Computed values

Task: estimate the transition-state theory on rev-vdW-DF2//r2SCAN+rVV10 result for the reaction O-Zr(NEtMe)(OH)2* + H2O → O-Zr(OH)3* + HNEtMe (co-reactant's ligand exchange; following O-H* + Zr(NEtMe)4 → O-Zr(NEtMe)3* + HNEtMe and then O-Zr(NEtMe)3* + H2O → O-Zr(NEtMe)2(OH)* + HNEtMe and then O-Zr(NEtMe)2(OH)* + H2O → O-Zr(NEtMe)(OH)2* + HNEtMe; the grafted Zr is bonded to one O and one OH of the surface) on α-cristobalite SiO2(101) with 4.9 single silanols per nm² (1.63 nm² cell) (remark: r2SCAN+rVV10 missed its lab check on barriers).
Answer: lg(k/s⁻¹) for passage over the barrier from the adsorbed state at 100 °C 11.3, lg(k/s⁻¹) for passage over the barrier from the adsorbed state at 200 °C 11.4, lg(k/s⁻¹) for passage over the barrier from the adsorbed state at 300 °C 11.4 and lg(k/s⁻¹) for passage over the barrier from the adsorbed state at 400 °C 11.5

Q: What does r2SCAN+rVV10 give for a neutral S atom on C's site in H-covered diamond(111) (0.88 nm² cell) (remark: a carrier lies partly on the slab's underside; its electronic state is in doubt)?
A: The average S–host bond length in the fourth layer is 1.71 Å and the mean length of the S atom's bonds to the host (in the eighth atomic layer) is 1.71 Å.

Task: estimate the r2SCAN+rVV10 result for the reaction Mg(C5H5)2(g) → MgC5H5* + C5H5* (dissociative adsorption; MgC5H5 goes to the Ga atom and C5H5 to the P atom) at two top atoms that face each other across a trough (bare Ga and bare P) on bare GaP(110) (1.25 nm² supercell) (remark: this method missed its lab check on barriers; the saddle covers only part of the step).
Answer: activation energy from the adsorbed state 1.01 eV, TS energy vs. separated reactants -0.05 eV, reverse barrier (from the adsorbed state) 0.26 eV and effective energy barrier (largest climb from any state to any later state on the path) 1.01 eV

Task: estimate the ωB97X-D3(BJ) result for the activated complex in the gas-phase protolytic reaction between Al(CH3)2I and HI that yields Al(CH3)I2 and CH4 (on the singlet potential energy surface).
Answer: unsigned imaginary frequency νi 692 cm-1, r(Al–H) for the extra bond linking the two reactants 1.93 Å, Mayer bond order of the additional Al–H bond between the two reactants 0.13 and total Hirshfeld charge of the reactant 1 fragment -0.08 e

Q: What does HISS give for As on Al's site in α-Al2O3 (R-3c) (net spin 0 μB at charge 0 and 1 μB at charge -1) (remark: such values missed their lab check)?
A: The optical ionization energy (vertical) for electron detrapping from charge -1 is 5.06 eV, the Eem^vert (h⁺ capture, initial q = -1) is 4.38 eV and the vertical optical transition energy for hole ionization at q = 0 is 9.43 eV.

Q: What does LAK on r2SCAN geometries give for an In atom (bonded to 4 O; to 5 O without the defect; 2.57 Å from the defect) at an O vacancy holding two H (charge +2; as one H on metal and a hydroxyl; the missing O was bonded to 4 In; nearest metals In at 2.1 Å, In at 2.2 Å, In at 2.5 Å, In at 2.6 Å and Ga at 3.6 Å) in amorphous indium-gallium oxide (2:1 In:Ga) (remark: such values missed their lab check, which had only other elements; a learned potential made the glass; the sign means little, as η is near 1)?
A: The quadrupole coupling constant C_Q of ¹¹⁵In is -261 MHz.

Task: estimate the hybrid DFT (HSE06) result for Ag on Ge's site in rutile GeO2 (P42/mnm) (charge 0, spin 1/2, about D2h symmetry).
Answer: total net spin on silver atoms 0.41 electrons, total net spin on germanium atoms 0.01 electrons and total net spin on oxygen atoms 0.58 electrons

Q: What does DFT (r2SCAN) give for a Zn atom (with a share of the trapped electrons; neighbours O at 1.95, 1.99 and 2.08 Å; nearest metal Zn at 2.48 Å; 1.68 Å from the defect) at an O vacancy (charge 0; the missing O was bonded to 4 Zn; nearest metals Zn at 1.6 Å, Zn at 1.7 Å, Zn at 1.8 Å, Zn at 2.4 Å and Zn at 3.4 Å) in amorphous indium-zinc oxide (1:2 In:Zn) (remark: not checked against measurements; a learned potential made the glass; with the core hole its sign may differ)?
A: The Zn 1s binding energy shift in the initial-state approximation, relative to the Zn mean in the pristine film is 0.67 eV and the initial-state ΔBE(Zn 1s) vs. the same atom without the defect is 0.55 eV.

Task: estimate the hybrid DFT (HSE06) result for the Mo_i defect in wurtzite GaN (charge +1, spin 1/2, about C3v symmetry, nucleus: Ga with 4 N at 1.93 to 1.96 Å, 3.85 Å from the atom with the most spin, mean of 3 alike).
Answer: nuclear quadrupole coupling constant (NQCC) of gallium-69 6.66 MHz, asymmetry parameter of the electric-field-gradient (EFG) tensor 0.31, spin density integrated over the atom's Voronoi cell 0.002 electrons, s contribution to the site's PAW-sphere spin magnetisation 0.001 electrons and local p-channel spin population (PAW-sphere projection) 0.001 electrons

Q: What does LAK on r2SCAN geometries give for AlSb (F-43m) with Si on 6.25% of the Sb sites (1.1×10²¹ cm⁻³) (periodic array of neutral dopants, at the undoped r2SCAN+rVV10 lattice, no spin-orbit coupling) (remark: the same calculation in HSE06 missed its lab check)?
A: The computed energy gap change of the dopant-free host with an equal number of holes in a homogeneous neutralizing background is 0.028 eV, the optical effective mass of the undoped host with the same number of holes in a jellium background is 0.449 m0 and the unscreened plasmon energy of the undoped host at matched hole density in a homogeneous neutralizing background is 1.81 eV.

Q: What does hybrid DFT (HSE06) give for the Cu_Al defect in rhombohedral perovskite AlLaO3 (total magnetization (μB): 0 for q = +2, 1 for q = +1) (remark: the spin is unsure; a lower electronic state was found; such values missed their lab check)?
A: The emission bandwidth at 0 K for electron capture by a center of charge +2 is 0.51 eV.

Q: What does r2SCAN ΔSCF on r2SCAN+rVV10 geometries give for a surface Ga atom (bonded to 5 O, and to O of the adsorbate; 1.8 Å below the adsorbate-free surface's top heavy atom) beside the adsorbed product of the step O-GaMe2* + N2O → O-GaMe(OMe)* + N2 (earlier: GaMe3 binds at O-H and loses Me as CH4) on hydroxylated β-Ga2O3(010) surface with 5.8 terminal and 5.8 bridging OH groups per nm² (surface coverage 0.73 nm⁻²) (remark: its lab check passed, but had no case like this; its calibration, in a metal, may not carry over; the product may have lower forms)?
A: The EB(Ga 2p3/2) (adsorbate-free surface E_vac = 0, calibrated to one experimental line) is 1122.34 eV.

Q: What does LAK with a full core hole on r2SCAN geometries give for an O atom (of a hydroxyl; neighbours In at 2.12 Å (which has 6 O), In at 2.26 Å (6 O); H at 0.976 Å; 0.98 Å from the defect) at interstitial H (charge +1; as a hydroxyl; nearest metals Ga at 2.5 Å, In at 2.6 Å, In at 2.7 Å, In at 2.8 Å and In at 2.8 Å) in amorphous multicomponent oxide with In, Ga and Zn cations in a mole ratio of 3:2:1 (remark: such values missed their lab check; a learned potential made the glass)?
A: The O K-edge XANES onset shift (same atom, with defect minus without) is 1.00 eV and the O K-edge NEXAFS centroid shift referenced to the same atom without the defect is 0.85 eV.

Task: estimate the r2SCAN+rVV10 result for a short-circuited RuAl(110)/Hf0.5Zr0.5O2(001)/RuAl(110) capacitor with a ferroelectric Pca2_1 film (8 cation planes thick, ordered alloy, CsCl-type RuAl strained to fit the film, abrupt single-domain model, polarization counted from cubic fluorite, with 1/2 O removed and 1/2 N added for each outermost cation at its top interface, at the top electrode) (remark: this method missed its lab check; includes any change in the interface's bonding).
Answer: Φn(P away from electrode) − Φn(P toward electrode) -0.02 eV and λ_eff -0.002 Å

Task: estimate the RPBE at r2SCAN's lattice result for Si_C-Si_C in 4H-SiC (4H polytype, charge +1, Cs symmetry, local vibrational mode: the 3rd highest of 3, in a phonon gap) (remark: its lab check passed, but had no case like this).
Answer: ω_harm 637 cm-1

Q: What does ωB97X-D3(BJ) give for the product complex of the gas-phase ligand exchange RuF5 + SiH3N(CH3)2 → Ru(N(CH3)2)F4 + SiH3F (quartet)?
A: The Ru–F distance (bond broken in the reaction) is 2.15 Å, the MBO(Ru–F) for the bond broken during the reaction is 0.24, the Si–N distance (bond broken in the reaction) is 4.75 Å, the MBO(Si–N) for the bond broken during the reaction is 0.00, the r(Ru–N) for the bond made in the reaction is 2.00 Å and the Mayer bond order of the Ru–N bond formed in the reaction is 0.71.